Relaxed structures from a DFT study of the reaction O-WF5* + H2O → O-WF4(OH)* + HF (co-reactant's ligand exchange; following O-H* + WF6 → O-WF5* + HF; the grafted W is bonded to one O of the surface) on hydroxylated α-Al2O3(0001), with 15.3 bridging OH per nm²

They can include metastable forms, forms that only their symmetry keeps from distorting, and reference structures, such as a clean host or a free molecule. Many lattices were held, and may come from another functional. Learned potentials proposed many of the starting structures, and made any amorphous part.

A slab (49 Al, 4 F, 21 H, 85 O and 1 W atoms), relaxed in r2SCAN+rVV10 with the first 35 atoms held:
160
Lattice="12.5758 0 0 -6.2879 10.891 0 0 0 22.5" pbc="T T F"
Al 0.001 0 6
Al 8.085 1.556 6
Al 3.594 3.112 6
Al -0.897 4.668 6
Al 7.187 6.224 6
Al 2.696 7.78 6
Al -1.796 9.335 6
O 11.002 0.59 6.137
O 1.299 1.069 6.137
O 3.871 1.453 6.137
O 6.511 2.146 6.137
O 9.383 2.625 6.137
O -0.621 3.009 6.137
O 2.019 3.702 6.137
O 4.892 4.181 6.137
O 7.464 4.565 6.137
O -2.472 5.258 6.137
O 0.401 5.737 6.137
O 2.972 6.121 6.137
O 5.612 6.814 6.137
O -4.091 7.293 6.137
O -1.519 7.677 6.137
O 1.121 8.369 6.137
O 3.994 8.848 6.137
O 6.565 9.233 6.137
O -3.37 9.925 6.137
O -0.498 10.404 6.137
O 2.074 10.788 6.137
Al 5.39 1.038 7.002
Al 0.899 2.594 7.002
Al 8.984 4.149 7.002
Al 4.492 5.705 7.002
Al 0.001 7.261 7.002
Al -4.49 8.817 7.002
Al 3.594 10.373 7.002
Al 2.696 0.516 7.277
Al 10.778 2.074 7.278
Al 6.292 3.631 7.278
Al 1.796 5.189 7.277
Al -2.695 6.743 7.279
Al 5.391 8.3 7.282
Al 0.899 9.856 7.279
O 4.277 0.068 8.276
O 6.789 0.562 8.275
O 9.6 0.933 8.276
O -0.214 1.622 8.28
O 2.297 2.112 8.27
O 5.111 2.488 8.273
O 7.872 3.179 8.278
O 10.384 3.669 8.273
O 0.619 4.045 8.28
O 3.373 4.737 8.29
O 5.887 5.226 8.274
O 8.701 5.599 8.274
O -1.108 6.29 8.277
O 1.403 6.785 8.283
O 4.198 7.148 8.291
O 6.968 7.846 8.275
O -3.094 8.34 8.271
O -0.278 8.712 8.28
O 2.474 9.405 8.282
O 4.989 9.894 8.276
O -4.776 10.268 8.275
Al 3.602 3.099 9.133
Al -0.902 4.665 9.144
Al 7.188 6.223 9.149
Al 8.09 1.557 9.156
Al 2.69 7.793 9.161
Al -1.799 9.336 9.153
Al 6.287 10.884 9.155
Al 5.401 1.031 9.608
Al 0.887 2.574 9.596
Al 8.983 4.15 9.609
Al 4.493 5.708 9.607
Al -0.005 7.277 9.606
Al -4.494 8.821 9.607
Al 3.592 10.38 9.615
O 2.213 3.559 10.448
O -2.278 5.15 10.449
O -1.531 7.904 10.442
O 8.359 0.13 10.457
O 11.191 0.487 10.464
O 1.116 0.961 10.461
O 3.875 1.672 10.453
O 6.701 2.039 10.461
O 9.206 2.526 10.467
O -0.607 3.249 10.463
O 4.705 4.071 10.46
O 7.462 4.792 10.454
O 0.235 5.652 10.464
O 2.94 6.338 10.514
O 5.796 6.701 10.455
O 8.294 7.187 10.451
O 1.31 8.238 10.497
O 3.808 8.736 10.451
O 6.562 9.46 10.456
O -3.184 9.815 10.457
O -0.681 10.296 10.458
Al 1.8 5.115 11.284
Al 2.698 0.51 11.387
Al 10.792 2.089 11.401
Al 6.307 3.632 11.388
Al -2.705 6.75 11.373
Al 5.402 8.301 11.391
Al 0.897 9.863 11.401
Al 12.554 0.022 11.727
Al 8.071 1.578 11.73
Al 3.606 3.095 11.695
Al -0.916 4.716 11.715
Al 7.166 6.248 11.718
Al 2.695 7.828 11.749
Al -1.812 9.355 11.725
O 3.217 4.696 12.547
H 3.979 5.315 12.491
O 8.707 5.765 12.547
O 4.244 7.322 12.533
O -0.269 8.876 12.536
O 6.926 0.457 12.597
H 4.835 0.586 12.648
O 9.618 1.12 12.565
O -0.411 1.551 12.621
O 2.45 2.03 12.6
O 5.126 2.665 12.561
O 7.664 3.106 12.619
O -2.016 3.579 12.606
O 0.663 4.337 12.552
O 6.025 5.119 12.582
O -1.338 6.241 12.578
H -0.651 6.925 12.628
O 6.772 7.77 12.609
O -2.956 8.233 12.59
H 7.531 8.379 12.642
O 2.287 9.366 12.586
O 5.132 9.785 12.587
H 3.035 9.987 12.635
O -4.763 10.451 12.557
O -2.223 10.883 12.612
H 0.362 2.139 12.658
H 8.412 3.729 12.652
O 1.695 6.849 13.051
H 2.799 1.739 13.447
H 7.232 0.157 13.459
H 9.782 1.313 13.489
H 5.331 2.826 13.482
H -1.673 3.328 13.468
H 0.716 4.571 13.483
H 6.344 4.874 13.454
H 8.9 5.979 13.461
H 4.349 7.534 13.466
H -2.614 7.973 13.451
H -0.061 8.931 13.48
H 5.418 9.521 13.466
H -4.583 10.625 13.481
H 2.911 4.862 13.931
O 2.643 5.217 14.881
W 1.693 6.784 14.874
F 0.071 5.834 14.974
F 3.202 7.913 14.991
F 0.584 8.365 14.997
F 1.73 6.818 16.753

A slab (49 Al, 4 F, 21 H, 85 O and 1 W atoms), relaxed in r2SCAN+rVV10 with the first 35 atoms held:
160
Lattice="12.5758 0 0 -6.2879 10.891 0 0 0 22.5" pbc="T T F"
Al 0.001 0 6
Al 8.085 1.556 6
Al 3.594 3.112 6
Al -0.897 4.668 6
Al 7.187 6.224 6
Al 2.696 7.78 6
Al -1.796 9.335 6
O 11.002 0.59 6.137
O 1.299 1.069 6.137
O 3.871 1.453 6.137
O 6.511 2.146 6.137
O 9.383 2.625 6.137
O -0.621 3.009 6.137
O 2.019 3.702 6.137
O 4.892 4.181 6.137
O 7.464 4.565 6.137
O -2.472 5.258 6.137
O 0.401 5.737 6.137
O 2.972 6.121 6.137
O 5.612 6.814 6.137
O -4.091 7.293 6.137
O -1.519 7.677 6.137
O 1.121 8.369 6.137
O 3.994 8.848 6.137
O 6.565 9.233 6.137
O -3.37 9.925 6.137
O -0.498 10.404 6.137
O 2.074 10.788 6.137
Al 5.39 1.038 7.002
Al 0.899 2.594 7.002
Al 8.984 4.149 7.002
Al 4.492 5.705 7.002
Al 0.001 7.261 7.002
Al -4.49 8.817 7.002
Al 3.594 10.373 7.002
Al 2.696 0.517 7.276
Al 10.778 2.073 7.278
Al 6.291 3.631 7.279
Al 1.799 5.188 7.277
Al -2.696 6.744 7.278
Al 5.39 8.299 7.282
Al 0.899 9.857 7.28
O 4.278 0.067 8.276
O 6.789 0.561 8.277
O 9.6 0.934 8.276
O -0.215 1.622 8.279
O 2.298 2.108 8.265
O 5.111 2.486 8.272
O 7.872 3.18 8.28
O 10.383 3.672 8.276
O 0.616 4.046 8.276
O 3.375 4.737 8.285
O 5.89 5.227 8.272
O 8.703 5.601 8.279
O -1.11 6.29 8.281
O 1.4 6.786 8.282
O 4.201 7.149 8.288
O 6.969 7.847 8.275
O -3.092 8.339 8.274
O -0.28 8.711 8.282
O 2.473 9.403 8.284
O 4.988 9.894 8.275
O -4.776 10.266 8.276
Al 3.603 3.099 9.138
Al -0.899 4.664 9.14
Al 7.183 6.224 9.148
Al 8.09 1.558 9.156
Al 2.694 7.789 9.164
Al -1.799 9.338 9.15
Al 6.285 10.884 9.155
Al 5.398 1.037 9.611
Al 0.891 2.571 9.591
Al 8.982 4.154 9.611
Al 4.491 5.707 9.612
Al -0.001 7.273 9.599
Al -4.498 8.827 9.606
Al 3.592 10.377 9.614
O 2.215 3.551 10.42
O 4.714 4.069 10.448
O 8.361 0.134 10.454
O 11.188 0.487 10.464
O 1.113 0.958 10.458
O 3.878 1.674 10.459
O 6.702 2.039 10.466
O 9.207 2.531 10.469
O -0.61 3.247 10.457
O 7.467 4.796 10.461
O -2.275 5.155 10.468
O 0.237 5.649 10.47
O 2.932 6.347 10.494
O 5.796 6.702 10.455
O 8.292 7.192 10.45
O -1.525 7.899 10.457
O 1.3 8.238 10.502
O 3.805 8.734 10.451
O 6.558 9.458 10.459
O -3.183 9.818 10.458
O -0.68 10.296 10.459
Al 1.826 5.099 11.282
Al 2.697 0.522 11.39
Al 10.79 2.089 11.396
Al 6.299 3.634 11.395
Al -2.724 6.756 11.363
Al 5.39 8.297 11.404
Al 0.907 9.866 11.392
Al 12.551 0.017 11.726
Al 8.068 1.581 11.731
Al 3.599 3.128 11.709
Al -0.89 4.698 11.706
Al 7.158 6.247 11.717
Al -1.812 9.372 11.719
Al 2.688 7.814 11.756
H -0.624 6.997 12.431
O 0.671 4.343 12.535
O 3.158 4.684 12.524
O 4.231 7.324 12.53
O 6.934 0.448 12.6
O 9.62 1.134 12.565
O -0.409 1.555 12.615
O 2.433 2.029 12.584
H 0.378 2.127 12.631
O 5.118 2.667 12.571
O 7.664 3.105 12.623
O -1.996 3.597 12.625
O 6.034 5.118 12.589
H 3.89 5.321 12.6
O 8.715 5.784 12.562
O -1.278 6.278 12.572
O 6.772 7.77 12.611
O -2.952 8.238 12.581
H 7.518 8.394 12.633
O -0.273 8.87 12.551
O 2.294 9.367 12.572
O 5.128 9.788 12.589
H 3.05 9.976 12.619
O -4.764 10.449 12.559
O -2.224 10.887 12.619
H 4.82 0.609 12.662
H 8.411 3.727 12.665
O 1.648 6.869 13.065
H 1.017 4.327 13.433
H 7.265 0.158 13.457
H 9.777 1.327 13.49
H 2.763 1.78 13.452
H 5.281 2.9 13.486
H -1.612 3.295 13.454
H 6.348 4.876 13.463
H 8.824 6.062 13.473
H 4.295 7.412 13.489
H -2.654 8.033 13.471
H -0.062 9.047 13.475
H 5.398 9.507 13.467
H -4.594 10.65 13.48
H -0.859 6.234 14.02
O -0.323 6.366 14.877
W 1.456 6.832 14.869
F 1.956 5.021 15.008
F 3.316 7.306 15.035
F 1.03 8.673 14.991
F 1.494 6.871 16.749

A slab (49 Al, 4 F, 21 H, 85 O and 1 W atoms), relaxed in r2SCAN+rVV10 with the first 35 atoms held:
160
Lattice="12.5758 0 0 -6.2879 10.891 0 0 0 22.5" pbc="T T F"
Al 0.001 0 6
Al 8.085 1.556 6
Al 3.594 3.112 6
Al -0.897 4.668 6
Al 7.187 6.224 6
Al 2.696 7.78 6
Al -1.796 9.335 6
O 11.002 0.59 6.137
O 1.299 1.069 6.137
O 3.871 1.453 6.137
O 6.511 2.146 6.137
O 9.383 2.625 6.137
O -0.621 3.009 6.137
O 2.019 3.702 6.137
O 4.892 4.181 6.137
O 7.464 4.565 6.137
O -2.472 5.258 6.137
O 0.401 5.737 6.137
O 2.972 6.121 6.137
O 5.612 6.814 6.137
O -4.091 7.293 6.137
O -1.519 7.677 6.137
O 1.121 8.369 6.137
O 3.994 8.848 6.137
O 6.565 9.233 6.137
O -3.37 9.925 6.137
O -0.498 10.404 6.137
O 2.074 10.788 6.137
Al 5.39 1.038 7.002
Al 0.899 2.594 7.002
Al 8.984 4.149 7.002
Al 4.492 5.705 7.002
Al 0.001 7.261 7.002
Al -4.49 8.817 7.002
Al 3.594 10.373 7.002
Al 2.695 0.518 7.276
Al 10.78 2.076 7.278
Al 6.29 3.633 7.278
Al 1.797 5.186 7.279
Al -2.695 6.742 7.28
Al 5.393 8.298 7.281
Al 0.897 9.856 7.277
O 4.277 0.067 8.275
O 6.791 0.561 8.277
O 9.598 0.93 8.279
O -0.215 1.619 8.277
O 2.297 2.11 8.267
O 5.108 2.487 8.274
O 7.87 3.18 8.278
O 10.381 3.67 8.272
O 0.616 4.046 8.274
O 3.376 4.738 8.283
O 5.888 5.227 8.273
O 8.7 5.6 8.276
O -1.109 6.292 8.279
O 1.4 6.792 8.285
O 4.203 7.152 8.289
O 6.97 7.846 8.277
O -3.092 8.338 8.273
O -0.275 8.713 8.286
O 2.475 9.403 8.285
O 4.987 9.891 8.279
O -4.774 10.265 8.275
Al 3.594 3.104 9.143
Al -0.898 4.666 9.15
Al 2.696 7.786 9.148
Al -1.8 9.335 9.148
Al 8.088 1.562 9.151
Al 7.186 6.222 9.152
Al -6.284 10.885 9.153
Al 5.389 1.047 9.603
Al 0.891 2.578 9.597
Al 8.984 4.155 9.61
Al 4.492 5.701 9.613
Al -0.002 7.267 9.614
Al -4.493 8.817 9.609
Al 3.599 10.376 9.604
O -0.616 3.241 10.449
O 2.211 3.56 10.43
O -0.689 10.304 10.449
O 8.365 0.118 10.467
O 11.187 0.481 10.463
O 1.115 0.955 10.455
O 3.875 1.672 10.458
O 6.703 2.037 10.462
O 9.204 2.52 10.462
O 4.71 4.069 10.452
O 7.462 4.79 10.459
O -2.278 5.148 10.452
O 0.235 5.65 10.468
O 2.929 6.331 10.487
O 5.8 6.703 10.453
O 8.301 7.187 10.458
O -1.519 7.909 10.457
O 1.311 8.26 10.52
O 3.799 8.733 10.466
O 6.562 9.459 10.457
O -3.183 9.811 10.461
Al 1.799 5.1 11.344
Al 0.868 9.89 11.348
Al 2.699 0.513 11.393
Al 10.797 2.087 11.391
Al 6.293 3.635 11.394
Al -2.697 6.741 11.384
Al 5.41 8.302 11.395
Al -0.012 0.029 11.724
Al 8.08 1.597 11.723
Al 3.585 3.118 11.711
Al -0.908 4.7 11.723
Al 7.167 6.248 11.722
Al 2.702 7.744 11.712
Al -1.816 9.351 11.72
O 0.641 4.289 12.534
O 4.247 7.363 12.521
O 6.948 0.452 12.575
H 4.807 0.621 12.641
O 9.617 1.106 12.567
O -0.411 1.554 12.61
O 2.433 2.007 12.574
H 0.345 2.167 12.648
O 5.116 2.663 12.571
O 7.663 3.107 12.622
O -2.031 3.562 12.597
O 3.152 4.654 12.559
O 6.023 5.125 12.592
H 3.904 5.262 12.635
O 8.703 5.766 12.554
O -1.349 6.212 12.591
O 6.774 7.776 12.611
O -2.928 8.225 12.61
O -0.239 8.914 12.559
O 2.41 9.409 12.58
O 5.123 9.803 12.585
H 3.203 10.009 12.55
O -4.764 10.434 12.558
O -2.216 10.876 12.613
H 8.405 3.738 12.657
H -0.643 6.862 12.712
H 7.532 8.385 12.65
O 1.677 6.847 12.975
H 7.138 0.275 13.499
H 9.786 1.361 13.476
H 2.718 1.794 13.466
H 5.254 2.928 13.482
H -1.664 3.329 13.455
H 0.845 4.487 13.469
H 6.35 4.884 13.463
H 8.901 5.976 13.468
H 4.396 7.189 13.455
H -2.572 7.949 13.461
H -0.183 9.094 13.502
H 5.411 9.5 13.451
H -4.585 10.634 13.478
H 2.192 9.221 13.624
W 1.609 6.999 14.833
O 1.909 8.748 14.829
F 1.144 5.097 14.922
F -0.259 7.266 14.914
F 3.44 6.501 14.954
F 1.626 6.871 16.706

A slab (49 Al, 4 F, 21 H, 85 O and 1 W atoms), relaxed in r2SCAN+rVV10 with the first 35 atoms held:
160
Lattice="12.5758 0 0 -6.2879 10.891 0 0 0 22.5" pbc="T T F"
Al 0.001 0 6
Al 8.085 1.556 6
Al 3.594 3.112 6
Al -0.897 4.668 6
Al 7.187 6.224 6
Al 2.696 7.78 6
Al -1.796 9.335 6
O 11.002 0.59 6.137
O 1.299 1.069 6.137
O 3.871 1.453 6.137
O 6.511 2.146 6.137
O 9.383 2.625 6.137
O -0.621 3.009 6.137
O 2.019 3.702 6.137
O 4.892 4.181 6.137
O 7.464 4.565 6.137
O -2.472 5.258 6.137
O 0.401 5.737 6.137
O 2.972 6.121 6.137
O 5.612 6.814 6.137
O -4.091 7.293 6.137
O -1.519 7.677 6.137
O 1.121 8.369 6.137
O 3.994 8.848 6.137
O 6.565 9.233 6.137
O -3.37 9.925 6.137
O -0.498 10.404 6.137
O 2.074 10.788 6.137
Al 5.39 1.038 7.002
Al 0.899 2.594 7.002
Al 8.984 4.149 7.002
Al 4.492 5.705 7.002
Al 0.001 7.261 7.002
Al -4.49 8.817 7.002
Al 3.594 10.373 7.002
Al 2.696 0.516 7.278
Al 10.778 2.073 7.279
Al 6.293 3.63 7.277
Al 1.796 5.19 7.278
Al -2.695 6.743 7.278
Al 5.391 8.3 7.283
Al 0.899 9.856 7.279
O 4.277 0.067 8.275
O 6.789 0.561 8.274
O 9.6 0.932 8.276
O -0.212 1.624 8.281
O 2.297 2.117 8.276
O 5.11 2.489 8.274
O 7.872 3.177 8.278
O 10.383 3.668 8.271
O 0.621 4.046 8.283
O 3.374 4.736 8.29
O 5.886 5.224 8.276
O 8.7 5.598 8.273
O -1.109 6.289 8.274
O 1.404 6.784 8.282
O 4.198 7.147 8.291
O 6.967 7.845 8.275
O -3.096 8.34 8.269
O -0.279 8.711 8.278
O 2.475 9.404 8.281
O 4.989 9.894 8.276
O -4.776 10.269 8.275
Al 3.602 3.104 9.13
Al -0.904 4.665 9.141
Al 7.188 6.222 9.148
Al 8.092 1.554 9.157
Al 2.69 7.793 9.164
Al -1.8 9.334 9.153
Al 6.287 10.887 9.155
Al 5.402 1.027 9.605
Al 0.893 2.582 9.604
Al 8.982 4.147 9.608
Al 4.493 5.709 9.605
Al -0.007 7.279 9.604
Al -4.495 8.819 9.607
Al 3.593 10.376 9.616
O 3.87 1.667 10.446
O -2.28 5.145 10.446
O 8.295 7.184 10.45
O -1.536 7.901 10.435
O 8.359 0.126 10.458
O 11.191 0.485 10.464
O 1.119 0.964 10.464
O 6.701 2.036 10.459
O 9.205 2.523 10.466
O -0.609 3.246 10.461
O 2.218 3.579 10.474
O 4.702 4.071 10.47
O 7.462 4.79 10.454
O 0.225 5.653 10.46
O 2.949 6.326 10.517
O 5.797 6.698 10.454
O 1.314 8.234 10.486
O 3.807 8.731 10.453
O 6.563 9.461 10.456
O -3.186 9.812 10.457
O -0.683 10.293 10.455
Al 1.775 5.156 11.305
Al 2.696 0.501 11.388
Al 10.79 2.084 11.401
Al 6.314 3.628 11.384
Al -2.702 6.745 11.372
Al 5.4 8.3 11.392
Al 0.898 9.856 11.402
Al 12.553 0.02 11.729
Al 8.071 1.571 11.731
Al 3.615 3.065 11.678
Al -0.916 4.704 11.71
Al 7.168 6.249 11.717
Al -1.809 9.347 11.725
Al 2.688 7.813 11.757
O 5.135 2.66 12.55
O 0.671 4.305 12.549
H 4.068 5.313 12.508
O 8.705 5.76 12.546
O 4.25 7.313 12.531
O -0.267 8.877 12.521
O 6.926 0.453 12.597
H 4.844 0.57 12.643
O 9.617 1.117 12.566
O -0.413 1.549 12.62
O 2.462 2.032 12.609
O 7.665 3.104 12.617
O -2.017 3.575 12.605
O 3.29 4.696 12.578
O 6.02 5.119 12.579
O -1.335 6.23 12.572
H -0.641 6.906 12.627
O 6.774 7.769 12.607
O -2.952 8.225 12.59
H 7.534 8.376 12.642
O 2.283 9.352 12.59
O 5.131 9.782 12.587
H 3.033 9.969 12.644
O -4.763 10.451 12.56
O -2.223 10.879 12.607
H 0.354 2.145 12.662
H 8.414 3.726 12.652
O 1.691 6.758 12.96
H 7.222 0.139 13.457
H 9.776 1.33 13.486
H 2.812 1.732 13.453
H 5.357 2.761 13.475
H -1.678 3.331 13.471
H 0.665 4.568 13.477
H 6.335 4.871 13.453
H 8.899 5.977 13.46
H 4.343 7.531 13.465
H -2.607 7.968 13.451
H -0.033 8.841 13.465
H 5.413 9.521 13.468
H -4.584 10.622 13.485
H 3 4.777 13.628
O 2.648 5.165 14.838
W 1.709 6.667 14.83
F 0.089 5.689 14.9
F 3.186 7.84 14.95
F 0.534 8.242 14.9
F 1.651 6.793 16.702
